formula, symmetry, method, hole density of states mass [m_e], effective density of valence states at 300 K [per cm³], distance to the next valence band [eV]
Ga2Se3, C2/m, r2SCAN+rVV10, 3.2, 1.5e+20, 0.07
monoclinic ZnPtCl6, C2, r2SCAN+rVV10, 5.0, 2.8e+20, 0.17
monoclinic GeH2At2, C2/m, r2SCAN+rVV10, 7.6, 5.3e+20, 0.62
triclinic C20H12FeN8Pt, P-1, r2SCAN+rVV10, 5.2, 3e+20, 0.01